Calculated properties

[r2SCAN] NdMnAsO in P4/nmm: formation energy = -2.11 eV/atom
[r²SCAN+rVV10] FeGa2Te5 in P2_1/c: formation energy = -0.23 eV/atom
[r2SCAN] MnCo2P in Fm-3m: formation energy = -0.33 eV/atom
[r2SCAN] ScMnCoSi2 in P4/nmm: formation energy = -0.65 eV/atom
[r²SCAN+rVV10] magnesium telluride in P-3m1: formation energy = -0.60 eV/atom [observed: MgTe (wurtzite (B4), P63mc): formation enthalpy = -208 kJ/mol (298 K)]
[r²SCAN+rVV10] HfInPo in P4/nmm: formation energy = -0.34 eV/atom
[r2SCAN] GeRuO3 in Cmc2_1: formation energy = -1.37 eV/atom
[r²SCAN+rVV10] Sr3Ag2Hg2P4 in P-3m1: formation energy = -0.71 eV/atom